Computed values

| compound | symmetry | system | method | result |
|---|---|---|---|---|
| SrTi$_{2}$O$_{5}$ (strontium titanium oxide) | Cmcm | - | r2SCAN, harmonic | phonon cutoff frequency from r2SCAN 757 cm-1; lowest cell-doubling phonon frequency calculated with r²SCAN (doubled primitive cell, imaginary modes negative) 34 cm-1; ω$_{upper}$/ω$_{lower}$ of the lowest phonon gap (r2SCAN, 1 if none) 1 |
| WCl$_{3}$ (tungsten(III) chloride) | P$\bar{6}$2m | - | HSE06+D3 | theoretical lowest direct bandgap 2.57 eV; ρ 5.09 g/cm³ |
| ordered CdAs$_{0.5}$P$_{0.5}$ | Pca2$_{1}$ | - | HSE | theoretical energy gap 0.8 eV |
| 1T-TaS2 | P-3m1 | (0001) surface | r2SCAN+rVV10 | surface formation energy 0.2 J m⁻² |